Computed values

Formula  Space group  System  Functional  Result
Nb4SrLi3O12  Im-3, #204  -  vdW-DF-cx  density of states N(E) averaged over approximately E_F ± 0.4 eV 0.144 states/eV per atom
Sc6GeAs2Te3  P-1, #2  neutral Te vacancy (V_{Te}) (site 1 of 2), 36-atom supercell  HSE  density of states N(E) averaged over approximately E_F ± 0.4 eV 0.342 states/eV per atom
Y8CSe3S4  R-3m, #166  neutral Y vacancy (V_{Y}) (next to 3 S and 3 Se), 32-atom supercell  r²SCAN  density of states N(E) averaged over approximately E_F ± 0.4 eV 0.332 states/eV per atom
Pd5Cu3  Cmmm  -  GGA-PBEsol  density of states N(E) averaged over approximately E_F ± 0.4 eV 0.928 states/eV per atom
GaFe2Sr3O9  P-3m1, #164  neutral O vacancy (V_{O}) (next to 2 Fe), 45-atom supercell  HSE  density of states N(E) averaged over approximately E_F ± 0.4 eV 0.066 states/eV per atom; spin polarization near E_F 95.86 %; total spin magnetic moment of the cell 23 μB; maximum site-projected spin moment 3.469 μB
Au5Pd5Mg2  C2/m, #12  neutral Mg vacancy (V_{Mg}), 36-atom supercell  HSE  density of states N(E) averaged over approximately E_F ± 0.4 eV 0.256 states/eV per atom
Zn2Ca2Sr  P4/mbm, #127  Cd dopant on a Ca site (Cd_{Ca}), 12.5% Cd-doped  GGA-PBEsol  density of states N(E) averaged over approximately E_F ± 0.4 eV 0.753 states/eV per atom
TaPd  P4/mmm  -  r²SCAN  density of states N(E) averaged over approximately E_F ± 0.4 eV 0.682 states/eV per atom